Ir(111) with a quarter monolayer of O adsorbed at fcc hollows in a (2×2) pattern, Br atom (bonded to Br, and to Ir of the surface) of intact adsorbed Br2, 0.98 nm⁻² coverage by RPBE ΔSCF on r2SCAN+rVV10 geometries (remark: not checked against measurements; at best metastable, as a reacted form is lower) → core-level Br 3d5/2 binding-energy shift (relative to Br bonded to Br in gaseous Br2, after adding the adsorbate-free surface's work function) -3.01 eV
pristine α-Al2O3(0001), Br atom (bonded to Al of the surface) of reacted SiBr4 (split into Br3Si (on Al and O) and Br (on Al)), 0.73 nm⁻² coverage by r2SCAN ΔSCF on r2SCAN+rVV10 geometries (remark: not checked against measurements; other products may be lower) → core-level Br 3d5/2 binding-energy shift (relative to Br bonded to Si in gaseous SiBr4) -3.43 eV, initial-state part of the Br 3d5/2 shift (relative to Br bonded to Si in gaseous SiBr4) -2.85 eV, final-state (screening) part of the Br 3d5/2 shift (relative to Br bonded to Si in gaseous SiBr4) -0.58 eV
bare Cu(111), Br atom (in Br3Si; bonded to Si) of reacted SiBr4 (split into Br3Si (on Cu) and Br (on Cu)), coverage 1.14 per nm² by RPBE ΔSCF on r2SCAN+rVV10 geometries (remark: not checked against measurements; other products may be lower) → core-level Br 3d5/2 binding-energy shift (relative to Br bonded to Si in gaseous SiBr4, after adding the adsorbate-free surface's work function) -2.66 eV
clean NiAl(110), Br atom (bonded to Al and 2 Ni of the surface) of adsorbed atomic Br, 1.08 nm⁻² coverage by r2SCAN ΔSCF on r2SCAN+rVV10 geometries (remark: not checked against measurements) → core-level Br 3d5/2 binding-energy shift (relative to Br bonded to H in gaseous HBr, after adding the adsorbate-free surface's work function) -3.32 eV, initial-state part of the Br 3d5/2 shift (relative to Br bonded to H in gaseous HBr, after adding the adsorbate-free surface's work function) 0.74 eV, final-state (screening) part of the Br 3d5/2 shift (relative to Br bonded to H in gaseous HBr, after adding the adsorbate-free surface's work function) -4.06 eV
Si(100)-p(2×2) (clean, buckled dimers), Br atom (in Br3Ti; bonded to Ti, and to Si of the surface; one of 2 alike) of reacted TiBr4 (split into Br3Ti (on Si) and Br (on Si)), 0.85 nm⁻² coverage by r2SCAN ΔSCF on r2SCAN+rVV10 geometries (remark: not checked against measurements; other products may be lower) → core-level Br 3d5/2 binding-energy shift (relative to Br bonded to Ti in gaseous TiBr4) -1.12 eV, initial-state part of the Br 3d5/2 shift (relative to Br bonded to Ti in gaseous TiBr4) 0.75 eV, final-state (screening) part of the Br 3d5/2 shift (relative to Br bonded to Ti in gaseous TiBr4) -1.87 eV